Calculated properties

r2SCAN meta-GGA run on Mo3Ta4 [No. 160] finished: density of states within about 0.2 eV of the Fermi level = 0.803 states/eV per atom
GGA-PBEsol run on Ru3CoCr12 [No. 202] finished: volume = 11.7 Å³ per atom
MVS run on Al2C [No. 164], (11-20) surface, t_film = 7.7 Å finished: work function = 4.83 eV
HSE06 hybrid DFT run on Zn2HfSc [No. 225], (110) surface, t_film = 4.6 Å finished: work function = 3.41 eV
vdW-DF2 run on HgCdC4N4S4 [No. 82], S-site P, dopant: P, 12.5% finished: net spin moment of the cell = 1 μB, largest spin moment on one atom = 0.350 μB
BEEF-vdW run on ZnPt5Rh4 [No. 123] finished: density of states within about 0.2 eV of the Fermi level = 1.491 states/eV per atom
HSE06 hybrid DFT run on TaNbMnB4 [Imm2], Zr substituting for Ta, 1 in 5 finished: density of states within about 0.4 eV of the Fermi level = 0.174 states/eV per atom, spin polarisation near the Fermi level = -1.91 %, net spin moment of the cell = 13.76 μB, largest spin moment on one atom = 3.179 μB
vdW-DF-cx run on Na2KP [No. 225], (110) surface, t_film = 10.1 Å finished: electron affinity = 2.56 eV
HISS run on ScYRb2S4 [No. 164], (11-20) surface, t_film = 7.8 Å finished: computed band gap = 3.79 eV
HISS run on MgZrSe2 [P63/mmc], (11-20) surface, 9.3 Å film finished: computed smallest direct gap = 0.475 eV
GGA-PBEsol run on NiPt2Y3 [No. 11], (001) surface, t_film = 10.5 Å finished: surface energy = 1.45 J/m²
r2SCAN meta-GGA run on HfMo2N3 [P6322], (10-10) surface, 13.0 Å film finished: surface energy = 2.46 J/m²
r2SCAN meta-GGA run on MoPtPd [Imm2] finished: lattice constant a = 2.757 Å, lattice constant b = 3.942 Å, lattice constant c = 8.252 Å, density = 14.72 g/cm³, mean distance to the nearest neighbour = 2.725 Å, shortest distance between two atoms = 2.711 Å
HSE06 hybrid DFT run on AuTi3C [No. 63], C-site Si, 1 in every 6 substituted finished: density of states within about 0.4 eV of the Fermi level = 0.502 states/eV per atom
GGA-PBEsol run on BaSrMnO4 [I4mm] finished: largest spin moment on one atom = 2.382 μB
HISS run on AlFeNaH6 [No. 149] finished: computed widest gap near the Fermi level = 4.542 eV, computed gap between filled and empty levels = 4.542 eV
HSE06+D3 run on AlInS3 [No. 36], ultrathin sheet, 1L nanosheet finished: computed band gap = 3.36 eV
GGA-PBEsol run on Ga4Ti2Ca [No. 139] finished: density of states within about 0.2 eV of the Fermi level = 0.770 states/eV per atom, shear modulus (Hill average) = 54.00 GPa, Young's modulus (Hill average) = 134.9 GPa, elastic constant C11 = 148.6 GPa, elastic constant C12 = 69.14 GPa, elastic constant C13 = 66.21 GPa
r2SCAN+D3(BJ) run on InRuBa2O6 [No. 225], O-site Cl, 1 in every 18 substituted (remark: not the ground state; doubtful: it includes the strain energy of another functional's geometry) finished: substitution energy = 2.28 eV
r2SCAN+rVV10 run on rutile hafnium oxide [No. 136] finished: hole mass (harmonic mean over directions) = 1.910 m_e
r2SCAN+rVV10 run on Cd6S4SeTe [No. 1], Cd-site Al (next to 2 S, 1 Se and 1 Te), 1 in every 12 substituted finished: computed widest gap near the Fermi level = 0.724 eV, computed gap between filled and empty levels = 0.000 eV
r2SCAN meta-GGA run on MoSiC2 [No. 115], neutral missing C atom, 32-site supercell finished: density of states within about 0.4 eV of the Fermi level = 0.574 states/eV per atom
r2SCAN meta-GGA run on Co4HfY [No. 216], Y-site La, 1 in every 4 substituted finished: spin polarisation near the Fermi level = -36.27 %
DD-r2SCANH run on HgTlAsS3 [No. 64], Hg-site Au, 1 in every 4 substituted (remark: doubtful) finished: net spin moment of the cell = 0.500 μB, largest spin moment on one atom = 0.156 μB
PBEsol+U run on europium [No. 194], (10-11) surface, t_film = 11.6 Å finished: net moment = 7.57 μB per atom
GGA-PBEsol run on CuAg2O [C2/m] finished: density of states within about 0.4 eV of the Fermi level = 0.302 states/eV per atom, shear modulus (Hill average) = 34.11 GPa, Young's modulus (Hill average) = 93.95 GPa, highest zone-centre vibration of the computed cell = 425.3 cm⁻¹, energy of mixing from Ag3O and Cu3O in the P-31m structure = 8.065 meV/atom, Poisson's ratio (Hill average) = 0.377
r2SCAN meta-GGA run on CdCaGe [No. 129] finished: density of states within about 0.4 eV of the Fermi level = 0.188 states/eV per atom
r2SCAN meta-GGA run on RhSrPF [No. 129], Rh-site In, 1 in every 8 substituted finished: lattice constant a = 4.097 Å, lattice constant c = 8.562 Å, mean distance from the doped site to its 4 nearest neighbours = 2.541 Å, change in volume per atom = 2.413 %
SG4 run on Al2CuNi [No. 225], Cu-site Li, 1 in every 8 substituted finished: substitution energy = 0.12 eV
GGA-PBEsol run on RhCo5Mo2 [No. 38] finished: mean distance from Rh to its 12 nearest neighbours = 2.552 Å
r2SCAN+rVV10 run on SrTa2O6 [P-31m], (10-11) surface, 10.4 Å film finished: ionization potential = 7.44 eV
HSE06 hybrid DFT run on CuNi2 [No. 141], (001) surface, t_film = 5.2 Å finished: density of states within about 0.2 eV of the Fermi level = 0.204 states/eV per atom, spin polarisation near the Fermi level = 0.38 %, largest spin moment on one atom = 0.929 μB